{"formula": "complex of an O vacancy and 2 substitutional La (replacing 2 neighboring Hf) close to the amorphous HfO2/amorphous SiO2 interface", "case": "a-HfO2 side of interface 1, d = 2.7 Å", "xc": "r2SCAN", "remark": "one site in one model; the glass itself may hold the carrier; includes a wider rearrangement of the stack; involves a charge at which the stack's own anions bond to each other; the same calculation in HSE06 missed its lab check", "E_t − E_v (+2/0), a-HfO2 [eV]": 0.49}
{"formula": "missing O atom with H added, near the boundary of amorphous HfO2 on amorphous Al2O3", "case": "a-Al2O3 side of interface 1, d = 5.0 Å", "xc": "HISS", "remark": "one site in one model; a metastable level in HSE06; the glass itself may hold the carrier; the passivant doesn't stay bonded at the defect; the same calculation in HSE06 missed its lab check", "E_t − E_v (+2/+1), a-HfO2 [eV]": 0.86}
{"formula": "Ga_As centre near the interface of HfO2-capped GaAs(110)", "case": "3.1 Å into the GaAs from interface 1, the upper (110) face of GaAs against HfO2, site bonded to 4 Ga", "xc": "HSE06", "remark": "one site in one model; a metastable level; this method missed its lab check", "E_t − E_v (0/-1), a-HfO2 [eV]": 4.30, "separation between the amorphous HfO2 conduction-band edge and the 0/-1 trap level, E_C − E_t [eV]": 1.25, "trap energy E_T − E_V for the -1/-2 transition, with respect to the GaAs valence band [eV]": 0.58, "depth of the (-1/-2) level below the GaAs conduction band minimum [eV]": 0.66, "E_t − E_v (-1/-2), a-HfO2 [eV]": 4.04, "separation between the amorphous HfO2 conduction-band edge and the -1/-2 trap level, E_C − E_t [eV]": 1.52}